First-principles data

isolated slab with 6 metal-atom layers built from bulk ferroelectric Pca21 ZrO$_2$ in the (001) orientation, polar c axis, Cl⁻ adsorption on the positive face and H⁺ adsorption on the negative face, 1 of each per 27 Å² surface cell by LDA on r2SCAN+rVV10 geometries (remark: not checked against measurements) → specific surface energy (mean of both faces, relative to the crystal and free HCl at 0 K) 1.16 J m-2, energy with respect to the bulk monoclinic (P21/c) phase and isolated HCl at 0 K 362.4 meV per cation, E$_{rel}$ of the parent crystal (reference: bulk monoclinic P21/c) 40.1 meV per cation
t-Hf$_{0.5}$Zr$_{0.5}$O$_2$ (101) slab in vacuum (P42/nmc, 2 cation layers), indexed with a = 3.6 Å, b = 3.6 Å, c = 5.2 Å, alternating Hf/Zr layers, coverage of 4 H$_2$O per 45 Å² surface cell on each side by one-shot HSE06 on r2SCAN+rVV10 orbitals and geometries (remark: the same calculation in r2SCAN+rVV10 missed its lab check) → specific surface energy (mean of both faces, relative to the crystal and free H2O at 0 K) -0.21 J m-2, [E(slab + n H$_2$O) − E(bare slab) − n E(H$_2$O)]/n -0.940 eV
a free-standing (001) film of 6 cation layers cut from polar orthorhombic (Pca21) HfO2, polar axis c, with 1 × (F⁻ added on the positive face and O replaced by F on the negative face) per 26 Å² cell by LDA on r2SCAN+rVV10 geometries (remark: not checked against measurements) → specific surface energy (mean of both faces, relative to the crystal and free HF and H2O at 0 K) 1.25 J m-2, E − E$_{ref}$ (ref.: bulk monoclinic P21/c with isolated HF and H$_2$O at 0 K) 388.6 meV per cation, E$_{rel}$ of the parent crystal (reference: bulk monoclinic P21/c) 48.6 meV per cation, difference in vacuum energy level, positively poled face minus negatively poled face -0.94 eV
unsupported (001) nanosheet of 6 cation layers taken from the θ polymorph of Al$_2$O$_3$ (C2/m), indexed on a 11.8 × 2.9 × 5.6 Å cell, 2×1 cell, with 2 × (O replaced by NH) on each face per 34 Å² cell by LDA on r2SCAN+rVV10 geometries (remark: not checked against measurements) → specific surface energy (mean of both faces, relative to the crystal and free NH3 and H2O at 0 K) 2.68 J m-2, energy relative to the bulk α (corundum, R-3c) phase and free NH3 and H2O at 0 K 604.1 meV per cation, energy of the crystal that it was cut from relative to the bulk α (corundum, R-3c) phase 127.8 meV per cation, formation energy per NH replacing one O of the pristine slab, using NH$_3$ and producing H$_2$O (negative if favorable) 0.042 eV